compound, system, method, remark, length of the shortest hafnium–iodine bond [Å], Hf-I bond length (max) [Å], adsorbate–surface Hf–N bond length [Å], height above the topmost non-hydrogen atom of the adsorbate-free surface [Å]
structurally distorted (100)-oriented cubic TaN with a bare surface, "Hf atom (bonded to 4 I, and to N of the surface) of intact adsorbed HfI4, coverage 0.65 × 10¹⁴ cm⁻²", r2SCAN+rVV10, "the thin slab distorts; the surface is metastable, as it has a lower form", 2.85, 2.88, 2.08, 1.6